First-principles data

With HSE06, we obtain for a nearest-neighbor Hf_{Si}–O_{N} pair in beta-Si3N4 (ground-state structure at each charge state q) (remark: not checked against measurements) a change in formation energy at a hydrostatic volume change of -1.5% (charge +1, Fermi level at the valence band top) of 248 meV, a change in formation energy at a hydrostatic volume change of +1.5% (charge +1, Fermi level at the valence band top) of -245 meV, a change in formation energy at -2% biaxial strain in the (001) plane (charge +1, Fermi level at the valence band top) of 424 meV, a change in formation energy at +2% biaxial strain in the (001) plane (charge +1, Fermi level at the valence band top) of -499 meV, a change in formation energy at -1% strain under uniaxial stress along [100] in the most favourable orientation (charge +1, Fermi level at the valence band top) of 0 meV and a change in formation energy at +1% strain under uniaxial stress along [100] in the most favourable orientation (charge +1, Fermi level at the valence band top) of -153 meV. With r2SCAN, we obtain for a Ga vacancy near the interface of HfO2 on GaN(0001) (6.1 Å into the GaN from interface 1, the Ga face, (0001), of GaN against HfO2, at a site bonded to 4 N, Fermi level at the VBM of GaN, against α-Ga) (remark: one site in one model; not checked against measurements) a formation energy (charge 0) of 7.45 eV and a formation energy (charge -1) of 8.38 eV. Calculations on Al on B's site next to N on B's site in h-BN (P63/mmc) (at the measured lattice, charge -1, spin 1/2, about C1 symmetry, nucleus: N with 3 B at 1.44 to 1.50 Å, 1.5 Å from the atom with the most spin) with HSE06 (remark: this charge is never the stable one; a lower, rearranged state exists) yield a net p spin on the atom (in its PAW sphere) of 0.044 electrons. Calculations on Ge on Ga's site next to N on O's site in beta-Ga2O3 (C2/m) (charge +1, spin 1/2, on the Ga site with 4 O at a mean 1.84 Å and the O site with 3 Ga at a mean 1.87 Å, about C1 symmetry, nucleus: Ga with 3 O at 1.83 to 1.86 Å and 1 N at 1.91 Å, 1.91 Å from the atom with the most spin) with r²SCAN on HSE06 geometries yield a quadrupole coupling eQVzz/h of ⁶⁹Ga of 16.5 MHz and a net spin on the atom (in its Voronoi cell) of -0.005 electrons. Calculations on the band of the bend of OH bonded to two Hf (the 2nd highest in wavenumber of 4 such; one mode per cell) at the reacting site after the step O-H* + SiCl4 → O-SiCl3* + HCl on HfO2(-111) (monoclinic, hydroxylated, terminal OH 2.3/nm², bridging OH 2.3/nm²) (lateral cell size 1.3 nm²) with PBEsol (remark: not checked against measurements; the product may have lower forms; rough, from few k-points) yield an infrared intensity (per cell, summed over both in-plane directions) of 130 km/mol. With r²SCAN+rVV10, we obtain for the band of the Si-O stretch of OH bonded to Si (mixed with the motion of the slab's own bonds; one mode per cell) at the reacting site after the step O-H* + O-Hf(NEtMe)3* → (O)2Hf(NEtMe)2* + HNEtMe (earlier: Hf(NEtMe)4 binds at O-H and loses NEtMe as HNEtMe) on a-SiO2 surface at a coverage of 4.1 OH/nm² (lateral cell size 1.5 nm²) (remark: one small patch, and a learned potential made the glass; the product may have lower forms) a mean length of the stretching bonds of 1.629 Å and a Cartesian force constant between the bond's two atoms (along the bond) of 26.2 eV/Å². Calculations on Pt in place of one Al atom in the top plane of the Al-terminated NiAl(100) surface with rev-vdW-DF2 (remark: this method missed its lab check on pure metals; the clean slab may be magnetic) yield a substitution energy (Pt taken from solid Pt, Al returned to solid Al) of -0.80 eV. Calculations on the band of the antisymmetric Ru-O stretch of O bonded to four Ru (the higher in wavenumber of 2 such; one mode per cell) at the reacting site after the step RuCp2 → Ru(C5H5)* + C5H5* on Ru(0001), with a quarter layer of O in hcp hollows (2×2) (lateral cell size 1.0 nm²) with PBEsol (remark: such values missed their lab check in r2SCAN+rVV10; the product may have lower forms) yield a harmonic wavenumber of 521 cm-1. With r2SCAN, we obtain for interstitial O near the interface of SiO2 on 4H-SiC(11-20) (1.7 Å into the 4H-SiC from interface 2, bonded to 3 Si at charge +2, bonded to 1 C + 1 Si at charge -2) (remark: one site in one model; a metastable level in HSE06; includes a wider rearrangement of the stack; the same calculation in HSE06 missed its lab check) a transition level above valence band of 4H-SiC (0/-1) of 2.52 eV and a transition level above valence band of 4H-SiC (-1/-2) of 2.55 eV. With rev-vdW-DF2//r²SCAN+rVV10, we obtain for the removal of one surface atom as TiBr(g) on C54-TiSi2(001), restructured from the clean surface, after adsorbing 3.8 Br per nm² (lateral cell area of 1.57 nm²) (remark: not checked against measurements; a rebuilt layer, which a real surface needn't reach; an upper bound) a removal energy (at the easiest site found, with any ligands taken from the surface) of 6.31 eV. With CCSD(T)//ωB97X-D3(BJ), we obtain for the gas-phase dissociative ionization e⁻ + SeCl(OtBu) → Se(OtBu) + Cl⁺ + 2 e⁻ (remark: not checked against measurements) a thermochemical threshold energy at 0 K of 15.51 eV. Calculations on Sc on Ga's site next to Zn on Ga's site in wurtzite GaN (P63mc) (charge -1, atom: Zn with 4 N at 2.02 Å, part of the defect) with PBEsol ΔSCF on r²SCAN geometries (remark: such values missed their lab check, which had only other elements) yield a core-level Zn 2p binding-energy shift (relative to Zn on Ga's site at charge -1) of 0.05 eV. With r²SCAN+rVV10//rev-vdW-DF2, we obtain for the surface reaction HI(ads) → H(ads) + I(ads) on tetragonal WSi2(112) (Si-terminated, O precoverage 14.5 nm⁻²) (simulation cell of 1.24 nm² in the surface plane) (remark: the same calculation in rev-vdW-DF2 missed its lab check on clean surfaces' barriers; the surface itself rearranges; the layer rearranges into a lower form than its reference; the layer has a lower arrangement that the search missed; the barrier may be too high, as the path starts above the reactants' lowest state; the layer rearranges into a higher form than its reference, and a lower one may exist; may include a further rebuilding of the surface) a reverse activation barrier from the separately adsorbed products of 3.06 eV. With harmonic transition-state theory on RPBE//rev-vdW-DF2, we obtain for the reaction I2* → 2 I* on Si-terminated MnP-type RhSi(011) (axes b < a < c) precovered with 8.8 Cl per nm² (simulation cell of 1.58 nm² in the surface plane) (remark: the saddle has no imaginary mode on a rigid slab) a log10 of the backward rate constant in s⁻¹ (300 °C, per site at unit coverages) of -0.2. With PBEsol ΔSCF on r²SCAN+rVV10 geometries, we obtain for a surface Cl atom (bonded to Si of the adsorbate; 2.4 Å above the adsorbate-free surface's top heavy atom) beside reacted trisilylamine (split into ClH8NSi3 (with Cl from the slab, with no bond to the surface) and H (on Ge)) on Si0.5Ge0.5(100)(2×1) surface with one chlorine atom bonded to each end of every dimer (coverage = 0.82/nm2) (remark: its lab check passed, but had no case like this; one random arrangement of the alloy; other products may be lower) a core-level Cl 2p3/2 binding energy (from the vacuum level of the adsorbate-free surface, calibrated to one measured line) of 204.94 eV. Calculations on a surface O atom (bonded to 3 Al; accepting an H bond from O; 2.9 Å below the adsorbate-free surface's top heavy atom) beside the adsorbed product of the step O-H* + TiCl4 → O-TiCl3* + HCl on a-Al2O3 with OH coverage of 7.2 nm⁻² (coverage = 0.90/nm2) with r²SCAN+rVV10 (remark: one small patch, and a learned potential made the glass; the surface is metastable, as it has a lower form; the product may have lower forms) yield a shortest bond length O-Al of 1.79 Å, a longest bond length O-Al of 1.94 Å and a hydrogen-bond length from H to its acceptor (accepted from O) of 1.56 Å.